Computed values

PET-OMat-S+D3(BJ) (machine-learned potential) gives monoclinic Ga8 Se3 Te5 in Pm, monoclinic (Pm order with 53% unlike pairs) an E_rel (reference: Pm ordering, 36% unlike pairs) of -7.279 meV/atom.